Relaxed structures from a DFT study of F on O's site next to Ga on Mg's site in MgO (Fm-3m)

They can include metastable forms, forms that only their symmetry keeps from distorting, and reference structures, such as a clean host or a free molecule. Many lattices were held, and may come from another functional. Learned potentials proposed many of the starting structures, and made any amorphous part.

A supercell with the defect (1 F, 1 Ga, 79 Mg and 79 O atoms, charge +1, net moment 1 μB), relaxed in HSE06:
160
Lattice="4.2038 8.4076 -8.4076 8.4076 8.4076 4.2038 8.4076 -8.4076 4.2038" pbc="T T T"
Mg 4.193 6.293 -6.296
O 6.304 6.259 -6.281
Mg 8.421 6.292 -6.295
O 8.451 8.407 -6.28
Mg 8.421 10.525 -6.295
Ga 6.303 8.407 -6.177
O 8.407 2.1 -4.203
Mg 10.5 2.104 -4.204
Mg 4.201 4.197 -4.204
O 6.304 4.189 -4.196
Mg 8.41 4.195 -4.202
O 10.515 4.196 -4.205
Mg 12.609 4.212 -4.204
O 4.208 6.307 -4.202
Mg 6.305 6.258 -4.178
O 8.404 6.306 -4.204
Mg 10.517 6.3 -4.203
O 6.304 8.409 -4.233
Mg 8.451 8.408 -4.182
O 10.521 8.407 -4.199
O 8.405 10.509 -4.204
Mg 10.516 10.515 -4.204
O 10.515 12.619 -4.205
O 8.403 0 -2.101
Mg 10.475 -0.001 -2.093
O 12.571 0 -2.078
O 2.102 2.098 -2.108
Mg 4.201 2.099 -2.11
O 6.299 2.097 -2.094
Mg 8.404 2.103 -2.101
O 10.508 2.101 -2.104
Mg 12.599 2.115 -2.092
O 14.715 2.144 -2.081
O 4.202 4.198 -2.097
Mg 6.304 4.193 -2.096
O 8.405 4.202 -2.103
Mg 10.507 4.202 -2.105
O 12.611 4.205 -2.105
Mg 14.714 4.242 -2.092
O 6.304 6.309 -2.106
Mg 8.408 6.3 -2.103
O 10.508 6.302 -2.11
Mg 12.611 6.309 -2.106
O 14.715 6.312 -2.102
O 8.398 8.408 -2.113
Mg 10.517 8.408 -2.111
O 12.617 8.408 -2.107
Mg 14.717 8.408 -2.106
Mg 8.408 10.515 -2.103
O 10.508 10.512 -2.11
Mg 12.611 10.507 -2.107
O 14.715 10.505 -2.103
Mg 10.507 12.613 -2.105
O 12.611 12.609 -2.105
Mg 14.714 12.576 -2.092
F 2.102 -0.002 -0.315
Mg 6.315 -2.106 0.003
O 8.407 -2.104 0.001
Mg 10.503 -2.106 0.001
Mg 4.281 0 -0.002
O 6.315 0 0.004
Mg 8.408 0 0.004
O 10.499 0 0.006
Mg 12.567 0 0.027
O 4.174 2.072 0.008
Mg 6.315 2.105 0.003
O 8.407 2.104 0.001
Mg 10.503 2.106 0.001
O 12.616 2.1 0.002
Mg 14.713 2.148 0.024
Mg 2.102 2.181 -0.003
Mg 4.208 4.214 0.001
O 6.301 4.2 0.001
Mg 8.407 4.203 -0.002
O 10.51 4.202 -0.004
Mg 12.608 4.211 0.001
O 14.712 4.218 0.007
Mg 16.818 4.213 0.002
Mg 6.305 6.303 0
O 8.407 6.306 -0.006
Mg 10.51 6.29 -0.022
O 12.609 6.309 -0.005
Mg 14.713 6.312 0.003
O 16.815 6.308 0.001
Mg 18.908 6.304 0
Mg 8.393 8.408 -0.02
O 10.508 8.407 -0.043
Mg 12.628 8.408 -0.021
O 14.715 8.408 -0.001
Mg 16.81 8.408 -0.003
O 18.909 8.407 0
Mg 20.943 8.407 -0.006
Mg 10.51 10.526 -0.022
O 12.609 10.506 -0.004
Mg 14.713 10.503 0.003
O 10.51 12.613 -0.004
Mg 10.51 8.408 1.943
Mg 6.309 -4.209 2.102
O 8.411 -4.211 2.104
Mg 10.51 -4.198 2.091
O 6.308 -2.105 2.101
Mg 8.412 -2.106 2.103
O 10.511 -2.102 2.1
Mg 12.608 -2.105 2.106
Mg 6.342 0 2.114
O 8.411 0 2.105
Mg 10.503 0 2.107
O 12.617 0 2.097
Mg 14.709 0 2.123
O 6.308 2.105 2.101
Mg 8.412 2.105 2.103
O 10.511 2.102 2.1
Mg 12.609 2.105 2.105
O 14.712 2.098 2.098
O 4.206 4.207 2.101
Mg 6.31 4.209 2.102
O 8.411 4.21 2.104
Mg 10.51 4.197 2.091
O 12.61 4.209 2.106
Mg 14.712 4.214 2.107
O 16.813 4.205 2.101
O 6.312 6.309 2.104
Mg 8.41 6.308 2.091
O 10.51 6.309 2.093
Mg 12.609 6.31 2.093
O 14.708 6.311 2.109
Mg 16.812 6.304 2.103
O 18.916 6.306 2.099
O 8.411 8.408 2.092
O 12.607 8.407 2.096
Mg 14.719 8.407 2.095
O 8.439 -6.338 4.211
O 10.51 -4.193 4.204
O 8.41 -2.102 4.202
Mg 10.511 -2.095 4.201
O 12.614 -2.101 4.203
Mg 8.415 0 4.207
O 10.513 0 4.201
Mg 12.609 0 4.204
O 14.712 0 4.2
O 8.41 2.103 4.202
Mg 10.511 2.096 4.201
O 12.614 2.101 4.203
Mg 14.713 2.104 4.204
O 16.815 2.101 4.197
Mg 8.405 4.195 4.203
O 10.511 4.194 4.203
Mg 12.616 4.194 4.205
O 14.708 4.208 4.205
Mg 16.815 4.204 4.202
Mg 10.51 6.227 4.199
O 8.439 6.337 4.211
O 12.581 6.336 4.213
Mg 12.614 -2.097 6.305
O 12.614 0 6.303
Mg 14.707 0 6.294
Mg 12.614 2.097 6.306
O 14.72 2.098 6.309
Mg 16.817 2.1 6.296
O 12.613 4.2 6.305
